ordered HgSe0.8Te0.2 (I-4m2) | Stillinger-Weber (force field) | volume per atom: 29 Å³/atom
Pb2ZrTiO6 (Pmm2), (001) biaxial strain, ε = -0.5% | SCAN | volume per atom: 14 Å³/atom